Calculated properties

formula	case	theory	remark	reaction energy per added molecule from 0 to 0.7 per nm² [eV]	reaction energy per added molecule from 0.7 to 1.3 per nm² [eV]	reaction energy per added molecule from 1.3 to 2 per nm² [eV]	reaction energy per added molecule from 2 to 2.6 per nm² [eV]
bare Mo(110) slab	inhibitor layer of (dimethylamino)trimethylsilane (bound by SiMe3(NMe2) → SiC5H14N* + ½ H2), 1.54 nm² of surface per supercell	optB88-vdW//r2SCAN+rVV10	r2SCAN+rVV10 missed its lab check on layers' densities and losses	-1.42	-1.24	-1.20	-0.35